Simulation summary

crystal & space group & system & functional & remark & result \\
\hline
LiAgAl2Se4 & I-42m & - & PET-MAD-S 1.6 (machine-learned potential) & - & volume 23.7 Å³/atom \\
NbHfAgC & P2/m, No. 10 & - & PBEsol & - & density of states within about 0.2 eV of the Fermi level 0.355 states/eV per atom; shear modulus (Hill average) 88.75 GPa; Young's modulus (Hill average) 223.9 GPa; Poisson's ratio (Hill average) 0.261; longitudinal speed of sound in a polycrystal 5.118 km/s; transverse speed of sound in a polycrystal 2.910 km/s \\
Ag$_2$TlRbTe$_2$ & P$\bar{3}$m1, No. 164 & - & HSE06 & - & density 6.400 g/cm³; mean distance to the nearest neighbour 3.075 Å; lattice constant a 4.809 Å; lattice constant c 9.856 Å; mean distance from the Tl site to its 12 nearest neighbours 3.582 Å \\
AlZnMg$_2$ & P6$_3$/mmc, No. 194 & - & PBEsol & - & volume 18.9 Å³/atom \\
AlMnSi & Pnma, No. 62 & - & r²SCAN+rVV10 & - & volume 11.8 Å³/atom \\
BeMnTe2 & I-42d & - & PBEsol & - & volume 25.3 Å³/atom \\
SrSb4O6Br2 & I4/mmm & - & r2SCAN & doubtful: it includes the strain energy of another functional's geometry & formation energy -1.53 eV/atom \\
SbAsTe$_3$ & P2$_1$/m, No. 11 & at the lattice parameters of BiAsTe$_3$ & SCAN+rVV10 & - & calculated smallest direct gap 0.552 eV \\